Formula & Symmetry & System & Functional & Remark & Result \\
\hline
rutile SnO$_2$, clean (110) surface & - & ordered monolayer of the carboxylic acid C3H6O2 (R-COOH → RCOO* + H*, R = ethyl, H* on a surface anion), surface density 4.66 molecules per nm², 2 in each cell & r2SCAN+rVV10 on rev-vdW-DF2 geometries & not checked against measurements; sensitive to the slab's thickness; not every molecule is bonded to the surface; protons moved, so the layer isn't quite the equation's product & reaction energy per molecule (from the uncoated surface and the gas, negative if favourable) -2.17 eV \\
4H-silicon carbide & - & O–Ti defect pair (O$_{C}$–Ti$_{Si}$), 4H phase, S = 1/2 center at the C h site and Si k site, net charge +1 e, local symmetry close to Cs & PBEsol on HSE06 geometries & - & net spin on all the C atoms 0.09 electrons; net spin on all the O atoms 0.04 electrons; net spin on all the Si atoms 0.17 electrons; net spin on all the Ti atoms 0.69 electrons \\
a-GaZnO (Ga:Zn = 1:1) & - & Ga atom (bonded to 4 O; 3.89 Å from the defect) at an O vacancy (charge +2; the missing O was bonded to 2 Ga and 1 Zn; nearest metals Ga at 1.8 Å, Zn at 2.5 Å, Ga at 2.6 Å, Ga at 2.7 Å and Ga at 3.4 Å) & r²SCAN & not checked against measurements; a learned potential made the glass; includes a lasting rearrangement of the glass; without the cell's charged background, about 0.2 eV higher per unit of positive charge; with the core hole its sign may differ & initial-state Ga 1s binding-energy shift (relative to its element's mean in the defect-free film) -0.10 eV; initial-state Ga 1s binding-energy shift (relative to the same atom without the defect) 0.12 eV \\
α-Ga2O3 & R-3c & interstitial Ni, charge +2, 2 unpaired electrons & HSE06 (partly with r2SCAN force constants) + T-matrix & not checked against measurements; the defect's scattering is probably a little low; a charged defect's resonance can depend on the cell's size; leaves out scattering by the defect's spin or reorientation & lowest resonant phonon-scattering frequency (sharp or broad, from the scattering phase shifts) 3.9 THz \\
hexagonal La2O3 & P-3m1 & Al on La's site next to Al on La's site, charge +1, spin 1/2, about C1 symmetry, nucleus: La with 7 O at 2.35 to 2.88 Å, 2.75 Å from the atom with the most spin, mean of 2 alike & HSE06 & - & net spin on the atom (in its Voronoi cell) -0.004 electrons; net d spin on the atom (in its PAW sphere) -0.002 electrons \\
gaseous SiCpMe2 & - & name: (cyclopentadienyl)dimethylsilicon & binary-encounter-Bethe (BEB) theory on G0W0 levels//ωB97X-D3(BJ) & not checked against measurements & total electron-impact ionization cross section at 8 eV 0.0977 Å²; total electron-impact ionization cross section at 10 eV 0.806 Å²; total electron-impact ionization cross section at 12 eV 1.91 Å²; total electron-impact ionization cross section at 15 eV 4.44 Å²; total electron-impact ionization cross section at 20 eV 9.58 Å²; total electron-impact ionization cross section at 30 eV 16.7 Å² \\
dissociation of aqueous [NbO(C$_2$H$_3$O$_2$)(OH)$_2$(H$_2$O)$_2$] into H⁺ and [NbO(C$_2$H$_3$O$_2$)(OH)$_3$(H$_2$O)]⁻ & - & ligand, in any protonation state: acetate & DLPNO-CCSD(T)/CBS//B3LYP-D4 plus ωB97M-V/SMD solvation with no outer waters and a literature proton hydration energy & the same calculation in ωB97M-V/SMD missed its lab check; the method's mean absolute error on like measurements is 4.4 log units & pKa at 25 °C 5.8 \\
sapphire (alumina) & - & Hf–Zr defect pair (Hf$_{Al}$–Zr$_{Al}$), in the q = -2 charge state & r²SCAN & - & Bader charge of O (mean over 2 atoms 1.7 Å from the defect's centre) -1.56 e; Bader charge of O (one atom 2.5 Å from the defect's centre) -1.62 e; Bader charge of O (one atom 2.6 Å from the defect's centre) -1.64 e; Bader charge of Al (one atom 2.6 Å from the defect's centre) 2.41 e; Bader charge of O (mean over 2 atoms 2.7 Å from the defect's centre) -1.63 e; Bader charge of Al (one atom 2.9 Å from the defect's centre) 2.50 e \\
amorphous InGaZnO_x (In/Ga/Zn molar ratio 3/2/1) & - & O atom (bonded to 2 In and 2 Ga; to 1 In and 2 Ga without the defect; 3.93 Å from the defect) at interstitial H (charge -1; as a hydroxyl; nearest metals Ga at 2.4 Å, Ga at 2.5 Å, In at 2.6 Å, In at 2.9 Å and Ga at 3.3 Å) & r²SCAN & not checked against measurements; a learned potential made the glass; metals trap two of the electrons, and in HSE06 such forms are almost never as stable as charge +1; without the cell's charged background, about 0.2 eV higher per unit of positive charge; with the core hole its sign may differ & initial-state O 1s binding-energy shift (relative to its element's mean in the defect-free film) 0.08 eV; initial-state O 1s binding-energy shift (relative to the same atom without the defect) 0.01 eV \\
amorphous Ga-Zn oxide (Ga:Zn = 1:5) & - & Zn atom (neighbours O at 1.94, 1.97, 2.04 and 2.05 Å; nearest metal Ga at 3.18 Å; 5.08 Å from the defect) at an O vacancy holding one H (charge 0; as H on metal; the missing O was bonded to 2 Ga and 1 Zn; nearest metals Ga at 1.9 Å, Ga at 2.1 Å, Zn at 2.5 Å, Zn at 2.8 Å and Zn at 2.8 Å) & HSE06 on r2SCAN geometries & not checked against measurements; a learned potential made the glass; it may ionize in a larger cell; the isotropic part lacks core polarization; this form is never the stable one in HSE06 & isotropic ⁶⁷Zn hyperfine coupling 7.2 MHz; principal ⁶⁷Zn hyperfine value (smallest in size) 6.8 MHz; principal ⁶⁷Zn hyperfine value (middle in size) 7.0 MHz; principal ⁶⁷Zn hyperfine value (largest in size) 7.7 MHz \\
C substituting for O, with H added, near the a-Al$_2$O$_3$/a-InGaZn$_4$O$_7$ interface & - & 1.9 Å into the a-InGaZn$_4$O$_7$ from interface 1 & HISS & one site in one model; includes a wider rearrangement of the stack; an unsure charge correction; the passivant doesn't stay bonded at the defect; not checked against measurements & passivation reaction energy (negative if exothermic) exchanging atoms with H2 molecules (Fermi level at mid-gap of amorphous InGaZn4O7) -1.55 eV \\
C$_2$H$_2$/C54-TiSi$_2$(131) (Si/Ti-terminated, axis convention a < b < c) & - & - & detailed balance with unit sticking on optB88-vdW//rev-vdW-DF2 & the same calculation in rev-vdW-DF2 missed its lab check on binding energies & log10 of the desorption rate constant in s⁻¹ (200 °C) -12.3; log10 of the desorption rate constant in s⁻¹ (300 °C) -7.2; log10 of the desorption rate constant in s⁻¹ (400 °C) -3.6 \\
dissociation of adsorbed MoI$_4$ into MoI$_3$* and I* on Si-terminated MoSi$_2$(112) (tetragonal phase) bearing 6.5 CH$_3$ per nm² & - & supercell area of 1.24 nm² & r2SCAN+rVV10//rev-vdW-DF2 & the same calculation in rev-vdW-DF2 missed its lab check on clean surfaces' barriers; the layer has a lower arrangement that the search missed; the barrier may be far too high, as the path may not begin at the reactant's lowest pose; the surface itself rearranges; the layer rearranges into a higher form than its reference, and a lower one may exist; close to its periodic image, so may depend on the cell's size; may include a further rebuilding of the surface; getting through the layer probably has a higher barrier & energy of the transition state relative to the gas-phase reactant 0.61 eV \\
Si$_4$O$_5$N$_2$/Si(001) & - & N atom (bonded to 3 Si at 1.74 to 1.87 Å; 2.6 Å from the defect's centre; 1.9 Å into the amorphous Si4O5N2 from the interface) at a Si dangling bond (backed by three Si, a centre of the Pb family) with added OH (charge 0; 0.7 Å into the Si from the interface) in a stack & HSE06 & one small model of the interface & intrinsic-atomic-orbital (IAO) charge of N (ground state) -1.10 e \\
bare (110)-oriented W & - & band of the Mo-Cl stretch of Cl bonded to Mo and W (one mode per cell) at the reacting site after the step MoCl4* → MoCl3* + Cl* (earlier: MoCl5 dissociates at its bond to Cl), 1.1 nm² surface cell & PBEsol & the product may have lower forms & mean length of the stretching bonds 2.368 Å \\
a-GaZnO (Ga:Zn = 5:1) & - & Ga atom (bonded to 5 O; to 4 O without the defect; 2.63 Å from the defect) at interstitial H (charge +1; as a hydroxyl; nearest metals Ga at 2.4 Å, Zn at 2.6 Å, Ga at 2.6 Å, Zn at 3.1 Å and Ga at 3.1 Å) & r²SCAN & such values missed their lab check; a learned potential made the glass; includes a lasting rearrangement of the glass & quadrupole coupling C_Q of ⁷¹Ga 11.7 MHz; field-gradient asymmetry η 0.42 \\